Simulation summary

CaNaP (space group F-43m); DFT (LDA); Voigt-Reuss-Hill Poisson ratio ν_VRH: 0.253; longitudinal acoustic velocity (polycrystalline average): 6.017 km s⁻¹; transverse sound velocity vt of the polycrystalline aggregate: 3.461 km s⁻¹; elastic Debye temperature θD: 394.5 K
Ru3TiC (space group Pm-3m); hybrid DFT (HSE06); Voigt-Reuss-Hill Poisson ratio ν_VRH: 0.233; longitudinal acoustic velocity (polycrystalline average): 7.739 km s⁻¹; transverse sound velocity vt of the polycrystalline aggregate: 4.565 km s⁻¹; elastic Debye temperature θD: 648.1 K